DFT results

the reactant complex of the gas-phase abstraction Ga(C2H5)3 + H → Ga(CH3CH)(C2H5)2 + H2, doublet
functional: ωB97M-V//ωB97X-D3(BJ)
remark: not checked against measurements
enthalpy relative to the separated reactants at 298 K: -74.0 kJ mol⁻¹

Al vacancy on Al/Y-terminated D019 Al3Y(10-10), bulk-terminated, minimum-surface-energy termination
functional: r2SCAN + transition-state theory with r2SCAN vibrations
remark: this method missed its lab check on pure metals' adatoms; a lower path may exist; an unusually large prefactor, for which the harmonic approximation is untested
log10 of the surface-defect hopping diffusivity in cm²/s at 300 °C, transverse to [001]: -23.3
log10(δD_s / cm³ s⁻¹) at 100 °C across [001], stoichiometric crystal: -60.4
log10(δD_s / cm³ s⁻¹) at 300 °C across [001], stoichiometric crystal: -41.5
log10(δD_s / cm³ s⁻¹) at 400 °C across [001], stoichiometric crystal: -36.3

grain-boundary self-diffusion of Ir along the Σ5 (310)[001] STGB in fcc Ir
functional: RPBE
remark: the same calculation in r2SCAN missed its lab check
V_Ir migration barrier along [001]: 1.23 eV
V_Ir migration barrier along [1$\bar{3}$0]: 1.34 eV
iridium self-interstitial migration barrier, [001] direction: 0.41 eV
iridium self-interstitial migration barrier, [1$\bar{3}$0] direction: 0.34 eV

rhodium silicide [Pnma, no. 62], Rh–Si vacancy pair
functional: DFT-PBEsol
remark: the same calculation in r2SCAN missed its lab check on diffusion in compounds; a lower path may exist
migration barrier along the a axis: 1.40 eV
E$_{a}$ for diffusion ∥ a, including the formation energy, stoichiometric material at 300 °C: 5.02 eV
b-axis migration barrier: 1.41 eV
total diffusion barrier along the b axis including defect formation, at stoichiometry and 300 °C: 5.03 eV
b-direction migration barrier E$_{m}$ (reference: lowest metastable intermediate on the path): 1.20 eV
migration energy along the c axis: 2.04 eV